{"compound": "gaseous SeCl4", "system": "name: selenium tetrachloride", "method": "ωB97M-V without VV10//ωB97X-D3(BJ)", "electric dipole moment [D]": 0.30}
{"compound": "gaseous Hf(NEtMe)", "system": "name: (ethylmethylamido)hafnium", "method": "ωB97M-V without VV10//ωB97X-D3(BJ)", "electric dipole moment [D]": 1.18}
{"compound": "an isolated pair of neutral Mg and Au atoms", "system": "lowest electronic state found, positive if the Au end is positive", "method": "scalar-relativistic r2SCAN", "net electric dipole at a pair distance of 0.6 Å [D]": 1.06, "net electric dipole at a pair distance of 0.7 Å [D]": 0.85, "net electric dipole at a pair distance of 0.8 Å [D]": 1.88, "net electric dipole at a pair distance of 0.9 Å [D]": 2.10, "net electric dipole at a pair distance of 1 Å [D]": -0.84, "net electric dipole at a pair distance of 1.1 Å [D]": -0.48}
{"compound": "gaseous Hf(NMe2)3(hmds)", "system": "hmds: bis(trimethylsilyl)amido", "method": "PBE0-D3(BJ)", "molecular dipole moment [D]": 1.16, "E(HOMO) [eV]": -5.82, "calculated energy difference between the LUMO and the HOMO [eV]": 5.49, "zero-point vibrational energy [kJ mol⁻¹]": 1241.5, "S°(298 K) [J/(mol K)]": 833, "harmonic frequency of the mode with the highest IR intensity [cm^-1]": 884}
{"compound": "gaseous BHMe", "system": "name: hydrido(methyl)boron", "method": "ωB97M-V without VV10//ωB97X-D3(BJ)", "electric dipole moment [D]": 1.20}
{"compound": "gaseous AlMe2(NMe2)", "system": "name: (dimethylamido)dimethylaluminium", "method": "ωB97M-V without VV10//ωB97X-D3(BJ)", "electric dipole moment [D]": 0.17}
{"compound": "gaseous CoCl2Br", "system": "name: bromodichlorocobalt", "method": "ωB97M-V without VV10//ωB97X-D3(BJ)", "electric dipole moment [D]": 0.36}
{"compound": "gaseous [ZnH(NEt2)]2", "method": "PBE0-D3(BJ)", "molecular dipole moment [D]": 0.43, "E(HOMO) [eV]": -6.26, "calculated energy difference between the LUMO and the HOMO [eV]": 5.74, "zero-point vibrational energy [kJ mol⁻¹]": 763.7, "S°(298 K) [J/(mol K)]": 570, "harmonic frequency of the mode with the highest IR intensity [cm^-1]": 1869}
{"compound": "an isolated pair of neutral Ti and Cu atoms", "system": "lowest electronic state found, positive if the Cu end is positive", "method": "scalar-relativistic r2SCAN", "net electric dipole at a pair distance of 0.2 Å [D]": 1.51, "net electric dipole at a pair distance of 0.25 Å [D]": -1.09, "net electric dipole at a pair distance of 0.3 Å [D]": -1.18, "net electric dipole at a pair distance of 0.35 Å [D]": -1.24, "net electric dipole at a pair distance of 0.4 Å [D]": -2.59, "net electric dipole at a pair distance of 0.45 Å [D]": -2.30}
{"compound": "gaseous TiF2(NMe2)2", "system": "name: bis(dimethylamido)difluorotitanium", "method": "ωB97M-V without VV10//ωB97X-D3(BJ)", "electric dipole moment [D]": 3.31}
{"compound": "gaseous IrCl4", "system": "name: iridium tetrachloride", "method": "ωB97M-V without VV10//ωB97X-D3(BJ)", "electric dipole moment [D]": 0.00}
{"compound": "pair of neutral Rb and Y atoms in vacuum", "system": "most stable electronic state found, plus sign indicates excess positive charge on the Y side", "method": "scalar-relativistic r2SCAN", "net electric dipole at a pair distance of 1.3 Å [D]": -0.22, "net electric dipole at a pair distance of 1.4 Å [D]": -0.11, "net electric dipole at a pair distance of 1.5 Å [D]": -0.19, "net electric dipole at a pair distance of 1.6 Å [D]": -0.84, "net electric dipole at a pair distance of 1.8 Å [D]": -1.65, "net electric dipole at a pair distance of 2 Å [D]": -2.76}
{"compound": "gaseous Ti(OMe)3(OSiMe3)", "method": "PBE0-D3(BJ)", "molecular dipole moment [D]": 1.48, "E(HOMO) [eV]": -7.64, "calculated energy difference between the LUMO and the HOMO [eV]": 6.98, "zero-point vibrational energy [kJ mol⁻¹]": 630.6, "S°(298 K) [J/(mol K)]": 646, "harmonic frequency of the mode with the highest IR intensity [cm^-1]": 979}
{"compound": "an isolated pair of neutral Be and Cu atoms", "system": "lowest electronic state found, positive if the Cu end is positive", "method": "scalar-relativistic r2SCAN", "net electric dipole at a pair distance of 1.4 Å [D]": 0.73, "net electric dipole at a pair distance of 1.5 Å [D]": 0.77, "net electric dipole at a pair distance of 1.6 Å [D]": 0.79, "net electric dipole at a pair distance of 1.8 Å [D]": 0.73}
{"compound": "gaseous triplet NiH(SiH3)(PF3)3", "method": "ωB97X-D3(BJ)", "remark": "a species has a lower, rearranged form; a species is a high-lying triplet, not what would really form", "electric dipole moment [D]": 1.65}
{"compound": "gaseous PhEt", "system": "PhEt: ethylbenzene", "method": "PBE0-D3(BJ)", "μ [D]": 0.42, "HOMO energy (E_HOMO) [eV]": -6.97, "calculated ε_LUMO − ε_HOMO [eV]": 6.73, "ZPE [kJ mol⁻¹]": 412.8, "S°(298 K) [J/(mol K)]": 350}
{"compound": "gaseous Bi(SiH3)3", "method": "PBE0-D3(BJ)", "molecular dipole moment [D]": 0.81, "E(HOMO) [eV]": -7.23, "calculated energy difference between the LUMO and the HOMO [eV]": 6.44, "zero-point vibrational energy [kJ mol⁻¹]": 193.5, "S°(298 K) [J/(mol K)]": 425, "harmonic frequency of the mode with the highest IR intensity [cm^-1]": 835}
{"compound": "gaseous Nb(N(CH3)2)5", "method": "PBE0-D3(BJ)", "μ [D]": 0.57, "HOMO energy (E_HOMO) [eV]": -5.46, "calculated ε_LUMO − ε_HOMO [eV]": 4.81, "ZPE [kJ mol⁻¹]": 1075.6, "S°(298 K) [J/(mol K)]": 667}
{"compound": "gaseous Pt(CO)2(NH3)", "system": "name: amminedicarbonylplatinum", "method": "ωB97M-V without VV10//ωB97X-D3(BJ)", "electric dipole moment [D]": 5.70}
{"compound": "pair of neutral Au and Pb atoms in vacuum", "system": "most stable electronic state found, plus sign indicates excess positive charge on the Pb side", "method": "scalar-relativistic r2SCAN", "net electric dipole at a pair distance of 1 Å [D]": 1.18, "net electric dipole at a pair distance of 1.1 Å [D]": 1.11, "net electric dipole at a pair distance of 1.2 Å [D]": 0.89, "net electric dipole at a pair distance of 1.3 Å [D]": 1.02, "net electric dipole at a pair distance of 1.4 Å [D]": 0.92, "net electric dipole at a pair distance of 1.5 Å [D]": 0.73}
{"compound": "gaseous InMeBr", "system": "name: bromo(methyl)indium", "method": "ωB97M-V without VV10//ωB97X-D3(BJ)", "electric dipole moment [D]": 3.30}
{"compound": "gaseous ZrCl3I", "method": "PBE0-D3(BJ)", "molecular dipole moment [D]": 0.31, "E(HOMO) [eV]": -8.41, "calculated energy difference between the LUMO and the HOMO [eV]": 5.61, "zero-point vibrational energy [kJ mol⁻¹]": 11.5, "S°(298 K) [J/(mol K)]": 391, "harmonic frequency of the mode with the highest IR intensity [cm^-1]": 426}
{"compound": "gaseous W(OEt)5", "method": "PBE0-D3(BJ)", "molecular dipole moment [D]": 1.22, "E(HOMO) [eV]": -4.63, "calculated energy difference between the LUMO and the HOMO [eV]": 3.37, "zero-point vibrational energy [kJ mol⁻¹]": 925.8, "S°(298 K) [J/(mol K)]": 679, "harmonic frequency of the mode with the highest IR intensity [cm^-1]": 1089}
{"compound": "gaseous Zr(C4H9Se)2(C5H5)2 (C4H9Se has SMILES CC(C)(C)[Se-])", "system": "from the crystal with space group P41212, 4 formula units per primitive cell", "method": "rev-vdW-DF2", "electric dipole moment [D]": 1.76, "lowest normal-mode frequency (harmonic) [cm^-1]": 24, "mean bond length ⟨d(Zr–Se)⟩ [Å]": 2.644, "mean bond length ⟨d(Zr–C)⟩ [Å]": 2.531}